Calculated properties

When Ca8H2As4O (I4/mmm) is calculated with r²SCAN, the shortest Ca–H bond length is 2.21 angstrom, the shortest Ca–O bond length is 2.24 angstrom, the shortest Ca–As bond length is 2.93 angstrom and the shortest H–As bond length is 2.98 angstrom. We ran r²SCAN on NiPdAuSn (F-43m) and found that its intraband plasma frequency is 7.13 eV, its root-mean-square Fermi velocity is 8.37 ×10⁵ m/s and its ρλ is 8.08 ×10⁻¹⁶ Ω m².